PBEsol on HSE06 geometries run on monoclinic hafnia, Mg-W pair (Mg(Hf)–W(Hf)), charge -2, spin 1, about C1 symmetry, nucleus: Hf with 7 O at 2.04 to 2.24 Å, 3.42 Å from the atom with the most spin finished: spin density integrated over the atom's Voronoi cell = 0.008 electrons
PBEsol on HSE06 geometries run on 4H-silicon carbide, S-C pair (S(C)–C(i)), 4H polytype, charge +1, spin 1/2, on the hexagonal site of C, about C1 symmetry, nucleus: Si with 3 C at 1.80 to 1.85 Å and 1 S at 2.19 Å, 2.31 Å from the atom with the most spin finished: spin density integrated over the atom's Voronoi cell = 0.045 electrons
r2SCAN on HSE06 geometries run on monoclinic zirconium dioxide (space group P2_1/c, No. 14), Mg-vacancy pair (Mg(Zr)–V(O)), charge +1, spin 1/2, on the O site with 3 Zr at a mean 2.09 Å, about C1 symmetry, nucleus: O with 3 Zr at 2.05 to 2.20 Å, 2.6 Å from the atom with the most spin (remark: this charge is never the stable one) finished: spin density integrated over the atom's Voronoi cell = 0.087 electrons
HSE06 hybrid DFT run on diamond-cubic germanium (space group Fd-3m, No. 227), P-vacancy pair (P(Ge)–V(Ge)), at the measured lattice, charge -2, spin 1/2, about Cs symmetry, nucleus: Ge with 4 Ge at 2.45 to 2.46 Å, 4.29 Å from the atom with the most spin, mean of 2 alike (remark: probably depends on the cell's size; sensitive to the k-mesh) finished: spin density integrated over the atom's Voronoi cell = 0.020 electrons, integrated s spin density inside the atomic PAW sphere = 0.002 electrons, p-projected spin magnetization within the atom's PAW sphere = 0.011 electrons
r2SCAN on HSE06 geometries run on HfZrO4 (HZO) (space group Pc, No. 7), La-vacancy pair (La(Zr)–V(O)), polar orthorhombic phase, Hf and Zr in alternate (001) planes, charge 0, spin 1/2, on the O site with 1 Hf and 2 Zr at a mean 2.11 Å, about C1 symmetry, nucleus: La with 7 O at 2.30 to 2.81 Å, part of the defect, 3.71 Å from the atom with the most spin finished: spin density integrated over the atom's Voronoi cell = 0.200 electrons
r2SCAN on HSE06 geometries run on zinc-blende gallium(III) phosphide (space group F-43m, No. 216), N-vacancy pair (N(P)–V(Ga)), charge -2, spin 1/2, about C1 symmetry, nucleus: P with 4 Ga at 2.36 to 2.41 Å, 3.96 Å from the atom with the most spin finished: spin density integrated over the atom's Voronoi cell = 0.041 electrons
HSE06 hybrid DFT run on HfSiO4 (hafnium orthosilicate) (space group I4_1/amd, No. 141), B-P pair (B(Si)–P(Si)), charge +1, spin 1/2, about Cs symmetry, nucleus: Hf with 8 O at 2.06 to 2.32 Å, 2.32 Å from the atom with the most spin finished: spin density integrated over the atom's Voronoi cell = -0.006 electrons, p-projected spin magnetization within the atom's PAW sphere = -0.001 electrons, d-orbital spin population in the atom's PAW sphere = -0.006 electrons
r2SCAN on HSE06 geometries run on silicon-I, Au-Ga pair (Au(Si)–Ga(Si)), charge +1, spin 1/2, about Cs symmetry, nucleus: Si with 4 Si at 2.36 Å, 3.78 Å from the atom with the most spin finished: spin density integrated over the atom's Voronoi cell = 0.020 electrons
DD-PBE0 on HSE06 geometries run on beta-gallium(III) oxide (space group C2/m, No. 12), Hf-Zn pair (Hf(Ga)–Zn(Ga)), charge +1, spin 1/2, on the Ga site with 4 O at a mean 1.84 Å and the Ga site with 6 O at a mean 2.00 Å, about C1 symmetry, nucleus: Ga with 4 O at 1.82 to 1.87 Å, 3.19 Å from the atom with the most spin finished: spin density integrated over the atom's Voronoi cell = -0.003 electrons
r2SCAN on HSE06 geometries run on corundum (aluminum oxide), F-Hf pair (F(O)–Hf(Al)), charge +1, spin 1/2, about C1 symmetry, nucleus: Al with 5 O at 1.77 to 2.03 Å, 2.8 Å from the atom with the most spin finished: spin density integrated over the atom's Voronoi cell = 0.131 electrons
r2SCAN on HSE06 geometries run on zinc-blende SiGe, Au substitutional on Si, an ordered alloy, charge 0, spin 1/2, about Cs symmetry, nucleus: Si with 4 Ge at 2.38 to 2.41 Å, 2.38 Å from the atom with the most spin, mean of 2 alike (remark: not the lowest state that a search found; the ground state is unsure; sensitive to the k-mesh) finished: spin density integrated over the atom's Voronoi cell = 0.036 electrons
PBEsol on HSE06 geometries run on alpha-quartz silicon dioxide, Ga-Li pair (Ga(Si)–Li(i)), charge +1, spin 1/2, about C1 symmetry, nucleus: Si with 4 O at 1.60 to 1.64 Å, 3.8 Å from the atom with the most spin (remark: HSE06, which gave the structure, may spread the hole too far) finished: spin density integrated over the atom's Voronoi cell = -0.001 electrons
PBEsol on HSE06 geometries run on 2H-aluminum nitride, K substitutional on Al, charge +1, spin 3/2, about C3v symmetry, nucleus: Al with 4 N at 1.86 to 1.89 Å, 1.89 Å from the atom with the most spin, mean of 6 alike (remark: a state with opposed spins is lower; the ground state is unsure) finished: spin density integrated over the atom's Voronoi cell = -0.001 electrons
DD-PBE0 on HSE06 geometries run on cassiterite (stannic oxide), Mn substitutional on Sn, charge +1, spin 2, about C2v symmetry, nucleus: Sn with 6 O at 2.05 to 2.11 Å, 3.59 Å from the atom with the most spin, mean of 2 alike finished: spin density integrated over the atom's Voronoi cell = 0.002 electrons
HSE06 hybrid DFT run on β-silicon nitride, Os substitutional on Si, charge -1, spin 1/2, about Cs symmetry, nucleus: Os with 5 N at 1.89 to 2.46 Å, part of the defect and with the most spin finished: spin density integrated over the atom's Voronoi cell = 0.655 electrons, integrated s spin density inside the atomic PAW sphere = 0.042 electrons, p-projected spin magnetization within the atom's PAW sphere = 0.019 electrons, d-orbital spin population in the atom's PAW sphere = 0.569 electrons
r2SCAN on HSE06 geometries run on zinc-blende gallium(III) arsenide (space group F-43m, No. 216), Hf substitutional on Ga, charge 0, spin 1/2, about D2 symmetry, nucleus: Ga with 4 As at 2.44 to 2.45 Å, 8.04 Å from the atom with the most spin, mean of 4 alike (remark: another electronic state than HSE06's) finished: spin density integrated over the atom's Voronoi cell = 0.003 electrons